Simulation summary

crystal  space group  case  functional  remark  result
CuAl2  I4/mcm  free-standing 0.83 nm diameter [001] nanowire, 18 atoms per repeat, as Al12Cu6  r2SCAN  this method missed its lab check on elements' work functions  work function 4.62 eV
single Ir atom adsorbed on Rh(111) at a biaxial strain of −3%  -  -  r2SCAN+rVV10  not checked against measurements; the program warned about an electronic state; functionals disagree on its spin; the slab's magnetism may be an artefact  hopping diffusion barrier in the easiest direction 0.181 eV